First-principles data

When RePt6Zn in P4/mmm is calculated with SevenNet-0 (machine-learned potential), the C44 is 58.90 GPa, the Hill-averaged Poisson ratio is 0.412, the longitudinal acoustic velocity (polycrystalline average) is 4.025 km/s, the isotropic aggregate VS is 1.558 km/s and the θD^el is 211.9 K.
We ran GGA-PBEsol on Y2Pd6In in P-3m1 and found that its C44 is 8.33 GPa and its Hill-averaged Poisson ratio is 0.419.
When GaFe in Pm-3m is calculated with MACE-MPA-0 (machine-learned potential), the C44 is 91.60 GPa, the frequency of the highest optical mode at Γ in the computed cell is 224.4 1/cm, the Hill-averaged Poisson ratio is 0.380, the longitudinal acoustic velocity (polycrystalline average) is 4.260 km/s, the isotropic aggregate VS is 1.877 km/s and the θD^el is 271.9 K.
We ran PET-OMat-S (machine-learned potential) on Sc3Ag2 in I4/mmm and found that its C44 is 50.76 GPa, its Hill-averaged Poisson ratio is 0.301, its longitudinal acoustic velocity (polycrystalline average) is 4.454 km/s, its isotropic aggregate VS is 2.378 km/s and its θD^el is 284.6 K.
When LaRhGa in P-62m is calculated with MACE-MPA-0 (machine-learned potential), the C44 is 43.38 GPa, the Hill-averaged Poisson ratio is 0.336, the longitudinal acoustic velocity (polycrystalline average) is 3.892 km/s, the isotropic aggregate VS is 1.935 km/s and the θD^el is 234.1 K.
When Cr3Ga2 in P4/mbm is calculated with MACE-MPA-0 (machine-learned potential) (remark: not the ground state), the C44 is 133.8 GPa, the Hill-averaged Poisson ratio is 0.205, the longitudinal acoustic velocity (polycrystalline average) is 5.635 km/s, the isotropic aggregate VS is 3.432 km/s and the θD^el is 468.2 K.
We ran PET-OMAD-S (machine-learned potential) on Sr3Mg3In2Ga in P-62m and found that its C44 is 29.92 GPa, its Hill-averaged Poisson ratio is 0.315, its longitudinal acoustic velocity (polycrystalline average) is 3.481 km/s, its isotropic aggregate VS is 1.811 km/s and its θD^el is 197.1 K.
We ran EAM (force field) on MgPdAu6 in I4/mmm and found that its C44 is 45.21 GPa, its Hill-averaged Poisson ratio is 0.409, its longitudinal acoustic velocity (polycrystalline average) is 3.382 km/s, its isotropic aggregate VS is 1.326 km/s and its θD^el is 173.9 K.
We ran PET-OMat-S (machine-learned potential) on ZrTaC2 in P-3m1 and found that its C44 is 198.9 GPa, its Hill-averaged Poisson ratio is 0.218, its longitudinal acoustic velocity (polycrystalline average) is 6.996 km/s, its isotropic aggregate VS is 4.200 km/s and its θD^el is 602.9 K.
When Pb2MgSnS4 in R-3m is calculated with PET-OMAD-S (machine-learned potential), the C44 is 47.21 GPa, the Hill-averaged Poisson ratio is 0.276, the longitudinal acoustic velocity (polycrystalline average) is 4.033 km/s, the isotropic aggregate VS is 2.244 km/s and the θD^el is 261.4 K.
When HfRh4In2Si in P4/mmm is calculated with MACE-MPA-0 (machine-learned potential), the C44 is 51.37 GPa, the Hill-averaged Poisson ratio is 0.368, the longitudinal acoustic velocity (polycrystalline average) is 4.649 km/s, the isotropic aggregate VS is 2.123 km/s and the θD^el is 283.1 K.
When Zn3Hg3Se5Te in P3m1 is calculated with SG4, the C44 is 16.09 GPa, the Hill-averaged Poisson ratio is 0.352, the longitudinal acoustic velocity (polycrystalline average) is 3.323 km/s, the isotropic aggregate VS is 1.587 km/s and the θD^el is 178.3 K.
When MgCu2TiTe4 in I-4 is calculated with MACE-MPA-0 (machine-learned potential), the C44 is 13.81 GPa, the Hill-averaged Poisson ratio is 0.386, the longitudinal acoustic velocity (polycrystalline average) is 3.380 km/s, the isotropic aggregate VS is 1.454 km/s and the θD^el is 158.0 K.
When HgCdTe2 in P-4m2 is calculated with MACE-MPA-0 (machine-learned potential), the C44 is 18.81 GPa, the Hill-averaged Poisson ratio is 0.334, the longitudinal acoustic velocity (polycrystalline average) is 2.868 km/s, the isotropic aggregate VS is 1.433 km/s and the θD^el is 143.7 K.
When MgSn4Se5 in I4/m is calculated with SOGGA, the C44 is 14.33 GPa and the Hill-averaged Poisson ratio is 0.289.
We ran PET-OMat-S (machine-learned potential) on BaSrPb in P4/nmm (cell parameters taken from BaCaPb) and found that its C44 is 10.60 GPa, its Hill-averaged Poisson ratio is 0.293, its longitudinal acoustic velocity (polycrystalline average) is 2.815 km/s, its isotropic aggregate VS is 1.523 km/s and its θD^el is 147.2 K.
We ran GGA-PBEsol on VIn4 in Im-3m and found that its C44 is 43.05 GPa, its highest spin moment of any atom is 0.753 μ_B, its Hill-averaged Poisson ratio is 0.251, its longitudinal acoustic velocity (polycrystalline average) is 4.156 km/s, its isotropic aggregate VS is 2.398 km/s and its θD^el is 273.3 K.
When V3CrC4 in P4/mmm is calculated with MACE-MPA-0 (machine-learned potential), the C44 is 160.1 GPa, the Hill-averaged Poisson ratio is 0.262, the longitudinal acoustic velocity (polycrystalline average) is 9.879 km/s, the isotropic aggregate VS is 5.609 km/s and the θD^el is 900.1 K.
We ran PET-OMat-S (machine-learned potential) on LaMn12 in I4/mmm and found that its C44 is 47.45 GPa, its Hill-averaged Poisson ratio is 0.280, its longitudinal acoustic velocity (polycrystalline average) is 4.753 km/s, its isotropic aggregate VS is 2.626 km/s and its θD^el is 372.3 K.
We ran MACE-MPA-0 (machine-learned potential) on Ba2HfTaO6 in P4/mmm and found that its C44 is 68.98 GPa, its Hill-averaged Poisson ratio is 0.282, its longitudinal acoustic velocity (polycrystalline average) is 5.550 km/s, its isotropic aggregate VS is 3.060 km/s and its θD^el is 416.1 K.
We ran MACE-MPA-0 (machine-learned potential) on SrC4O4 in I41/amd and found that its C44 is 5.82 GPa and its Hill-averaged Poisson ratio is 0.358.
When ordered Ga0.625Al0.375Se0.625S0.375 in P3m1 is calculated with SevenNet-l3i5+D3(BJ) (machine-learned potential), the C44 is 4.81 GPa and the Hill-averaged Poisson ratio is 0.309.
When SrCa2N2 in P-3m1 is calculated with PET-MAD-S 1.6 (machine-learned potential), the C44 is 50.98 GPa, the Hill-averaged Poisson ratio is 0.301, the longitudinal acoustic velocity (polycrystalline average) is 5.568 km/s, the isotropic aggregate VS is 2.972 km/s and the θD^el is 373.4 K.
We ran SevenNet-0 (machine-learned potential) on Cd4Ag5 in I4/mmm and found that its C44 is 14.95 GPa, its Hill-averaged Poisson ratio is 0.415, its longitudinal acoustic velocity (polycrystalline average) is 3.105 km/s, its isotropic aggregate VS is 1.183 km/s and its θD^el is 148.5 K.
We ran GGA-PBEsol on C15 HfFe2 and found that its C44 is 102.8 GPa, its highest spin moment of any atom is 1.773 μ_B, its Hill-averaged Poisson ratio is 0.294, its longitudinal acoustic velocity (polycrystalline average) is 5.046 km/s, its isotropic aggregate VS is 2.727 km/s and its θD^el is 379.7 K.
We ran PET-OMat-S (machine-learned potential) on Mg2Y3Sn in P-3m1 and found that its C44 is 20.18 GPa, its Hill-averaged Poisson ratio is 0.301, its longitudinal acoustic velocity (polycrystalline average) is 4.105 km/s, its isotropic aggregate VS is 2.191 km/s and its θD^el is 243.9 K.
When CoRu2Fe in P4/mmm is calculated with PET-OMat-S (machine-learned potential), the C44 is 198.0 GPa, the Hill-averaged Poisson ratio is 0.205, the longitudinal acoustic velocity (polycrystalline average) is 5.928 km/s, the isotropic aggregate VS is 3.609 km/s and the θD^el is 516.1 K.
When LaGeBi2 in P4/mmm is calculated with GGA-PBEsol, the C44 is 34.71 GPa, the Hill-averaged Poisson ratio is 0.310, the longitudinal acoustic velocity (polycrystalline average) is 3.207 km/s, the isotropic aggregate VS is 1.683 km/s and the θD^el is 186.4 K.
We ran PET-OMat-S (machine-learned potential) on CaMnAs in P4/nmm (at p = 4.5 GPa) and found that its C44 is 51.89 GPa, its Hill-averaged Poisson ratio is 0.253, its longitudinal acoustic velocity (polycrystalline average) is 5.452 km/s, its isotropic aggregate VS is 3.133 km/s and its θD^el is 395.3 K.
When LiIr2AgO6 in R3 is calculated with MACE-MPA-0 (machine-learned potential), the C44 is 72.96 GPa, the Hill-averaged Poisson ratio is 0.348, the longitudinal acoustic velocity (polycrystalline average) is 5.072 km/s, the isotropic aggregate VS is 2.446 km/s and the θD^el is 368.4 K.
When Sc8Si in I4/mmm is calculated with MACE-MPA-0 (machine-learned potential), the C44 is 50.88 GPa, the Hill-averaged Poisson ratio is 0.276, the longitudinal acoustic velocity (polycrystalline average) is 5.656 km/s, the isotropic aggregate VS is 3.147 km/s and the θD^el is 370.2 K.
When Hf5Ga4 in P63/mcm is calculated with MACE-MPA-0 (machine-learned potential), the C44 is 51.37 GPa, the Hill-averaged Poisson ratio is 0.277, the longitudinal acoustic velocity (polycrystalline average) is 4.043 km/s, the isotropic aggregate VS is 2.246 km/s and the θD^el is 280.3 K.